We ran the study of doping limits (r2SCAN, against HSE06's band edges) on SrPb₃S₄ (strontium lead sulfide) (R3̄m) and found that its E_CBM − E_pin for n-type doping is 0.214 eV and its p-type Fermi level limit above Ev is -0.18 eV.

We ran the study of doping limits (r2SCAN, against HSE06's band edges) on Cd₄TeSe₂S (I4̄2m) and found that its E_CBM − E_pin for n-type doping is -0.89 eV and its p-type Fermi level limit above Ev is -0.07 eV.

When AgAl₃As₂Te₂ (P4̄m2) is calculated with the study of doping limits (r2SCAN+rVV10, against HSE06's band edges), the E_CBM − E_pin for n-type doping is 1.03 eV, the p-type Fermi level limit above Ev is -0.26 eV and the max(n-type doping limit below CBM, p-type doping limit above VBM) is 1.03 eV.

We ran the study of doping limits (r2SCAN+rVV10, against HSE06's band edges) on defect chalcopyrite cadmium gallium telluride and found that its E_CBM − E_pin for n-type doping is 0.63 eV and its p-type Fermi level limit above Ev is 0.32 eV.

When SrCaSn intermetallic (Pnma) is calculated with the study of doping limits (r2SCAN+rVV10, against HSE06's band edges), the E_CBM − E_pin for n-type doping is -0.78 eV, the p-type Fermi level limit above Ev is -0.68 eV and the minimum of the electron and hole doping limits is -0.78 eV.

When Sr₂BN₂F (Pnma) is calculated with the study of doping limits (r2SCAN, against HSE06's band edges), the E_CBM − E_pin for n-type doping is -0.38 eV.

We ran the study of doping limits (r2SCAN, against HSE06's band edges) on Ba₃Sn₂ intermetallic (P4₃2₁2) and found that its E_CBM − E_pin for n-type doping is -0.158 eV and its p-type Fermi level limit above Ev is -0.32 eV.

We ran the study of doping limits (r2SCAN+rVV10, against HSE06's band edges) on SbAsTeSe₂ (R3m) and found that its E_CBM − E_pin for n-type doping is 0.29 eV and its p-type Fermi level limit above Ev is -0.23 eV.

When BiGaTeO₆ (P312) is calculated with the study of doping limits (r2SCAN+rVV10, against HSE06's band edges), the E_CBM − E_pin for n-type doping is 1.14 eV and the p-type Fermi level limit above Ev is 0.60 eV.

When Be₂GeSiN₄ (I4̄) is calculated with the study of doping limits (r2SCAN+rVV10, against HSE06's band edges), the E_CBM − E_pin for n-type doping is 1.27 eV.

We ran the study of doping limits (r2SCAN, against HSE06's band edges) on Mg₂InTaO₆ (magnesium indium tantalum oxide) (R3) and found that its E_CBM − E_pin for n-type doping is 1.78 eV, its p-type Fermi level limit above Ev is 2.07 eV and its minimum of the electron and hole doping limits is 1.78 eV.

When CsSmSiS₄ (P2₁2₁2₁) is calculated with the study of doping limits (r2SCAN, against HSE06's band edges), the E_CBM − E_pin for n-type doping is 0.48 eV.